First-principles data

According to r2SCAN+rVV10 with HSE06 band edges, P63mc BeO(10-10) on P63mc CdBr2(0001) [4H polytype] has a VBM of BeO relative to CdBr2 of -0.47 eV and a CBM of BeO relative to CdBr2 of 5.24 eV.
According to r2SCAN+rVV10 with HSE06 band edges, Pna21 CdP2(100) on C2/c Ta2O5(110) has a VBM of CdP2 relative to Ta2O5 of 2.74 eV and a CBM of CdP2 relative to Ta2O5 of 0.17 eV.
According to r2SCAN+rVV10 with HSE06 band edges, Fm-3m LaP(100) on R-3m AgInO2(01-12) has a VBM of LaP relative to AgInO2 of 1.81 eV and a CBM of LaP relative to AgInO2 of 0.27 eV.
At the r2SCAN+rVV10 with HSE06 band edges level, GaP(110) with a RuTe2(110) overlayer shows a VBM of RuTe2 relative to GaP of -0.38 eV and a CBM of RuTe2 relative to GaP of -1.89 eV.